First-principles data

We ran spin-polarized r2SCAN+rVV10 on geometries relaxed without spin on a ferroelectric o-phase (Pca21) Hf$_{0.5}$Zr$_{0.5}$O$_2$ (001) layer between two grounded O-terminated RuO$_2$ (100) contacts (8 cation planes thick, ordered alloy, rutile RuO2 strained to fit the film, abrupt single-domain model, polarization counted from cubic fluorite, with 1 O removed for each outermost cation at its top interface, polarized toward the top interface) (remark: not checked against measurements; an electrode reconstructed; an energy is sensitive to spin; the reference film became distorted at an interface; includes any change in the interface's reconstruction) and found that its uncorrected oxygen removal energy at the stoichiometric interface with respect to O$_2$ at 0 K is 3.16 eV per O removed.
We ran LDA on r2SCAN+rVV10 geometries on a short-circuited metal-ferroelectric-metal capacitor with (001)-oriented Pca21 Hf$_{0.5}$Zr$_{0.5}$O$_2$ and RuAl(110) electrodes (8 cation planes thick, ordered alloy, CsCl-type RuAl strained to fit the film, abrupt single-domain model, polarization counted from cubic fluorite, with 1 O removed for each outermost cation at its top interface, polarized away from the top interface) (remark: not checked against measurements; includes any change in the interface's reconstruction) and found that its uncorrected oxygen removal energy at the stoichiometric interface with respect to O$_2$ at 0 K is 4.09 eV per O removed.